Simulation summary

Sr2Rh3PdAs4 [P-4m2]
functional: r2SCAN
plasma frequency: 4.08 eV
rms Fermi velocity: 4.53 ×10⁵ m/s
resistivity times mean free path: 14.5 ×10⁻¹⁶ Ω m²
lowest plasma frequency: 2.70 eV
highest plasma frequency: 4.62 eV
resistivity times mean free path along best axis: 11.2 ×10⁻¹⁶ Ω m²

V<sub>6</sub>MoCr [Cmmm, no. 65]
functional: r2SCAN
states at the Fermi level: 1.16 per eV per atom

Sr<sub>6</sub>RuIr<sub>2</sub>O<sub>12</sub> [C2/m, no. 12], 99Ru Mössbauer resonance
functional: r2SCAN
isomer shift against Ru metal (Ru): -0.25 mm/s
quadrupole coupling (Ru): -0.29 mm/s
field gradient Vzz (Ru): -3.76 ×10²¹ V/m²
field gradient's asymmetry (Ru): 0.01

Ba<sub>2</sub>Am(BO<sub>3</sub>)<sub>2</sub> [C2/m, no. 12]
functional: r2SCAN
electrons per atom (filled shells, B 2p): 1.1
band centre from the Fermi level (filled shells, B 2p): -7.82 eV
electrons per atom (filled shells, O 2p): 5.0
band centre from the Fermi level (filled shells, O 2p): -6.18 eV

MgBe2P2 [P-3m1]
functional: HSE06
computed least direct gap: 3.51 eV
computed band gap with spin-orbit coupling: 1.27 eV

TiVAs<sub>2</sub> [P-3m1, no. 164]
functional: r2SCAN
quadrupole coupling size (V): 2.57 MHz
highest NQR line (V): 0.550 MHz
field gradient Vzz (As): 1.29 ×10²¹ V/m²
field gradient's asymmetry (As): 0.30
quadrupole coupling size (As): 9.67 MHz
highest NQR line (As): 4.91 MHz

Ca<sub>2</sub>RhIn<sub>6</sub> [P-3m1, no. 164]
functional: r2SCAN
interband ε2 (3 eV): 13
interband ε2 (5 eV): 5.1

Ca4Pd2Ag3 [P-3m1]
functional: r2SCAN
plasma frequency: 4.20 eV
rms Fermi velocity: 6.18 ×10⁵ m/s
resistivity times mean free path: 18.3 ×10⁻¹⁶ Ω m²
lowest plasma frequency: 4.12 eV
highest plasma frequency: 4.23 eV
resistivity times mean free path along best axis: 17.7 ×10⁻¹⁶ Ω m²